Computed values

At the mBJ level, In2GaAlSb4 in P-4m2, tetragonal shows an electron effective mass m* of 0.06 m0.
At the OFR2 level, YNbS4 in P2/c shows an electron effective mass m* of 1.21 m0.
According to r²SCAN, Al2SiSe in I-42d, tetragonal has an electron effective mass m* of 0.36 m0.
According to PBEsol+SOC, KSnH in P2_1/m, monoclinic has an electron effective mass m* of 0.12 m0.
At the LDA level, MgZn4Te5 in I-4 shows an electron effective mass m* of 0.09 m0.
At the PBEsol level, SrSc2TiO6 in P-3m1, trigonal shows an electron effective mass m* of 2.10 m0.
According to SG4, Cs3RbNa2As2 in P3m1, trigonal (remark: doubtful: the gap is so narrow that the bands may be inverted) has an electron effective mass m* of 0.13 m0.
According to r²SCAN, AgMnAlTe3 in Cm (remark: not the ground state; doubtful) has an electron effective mass m* of 0.52 m0.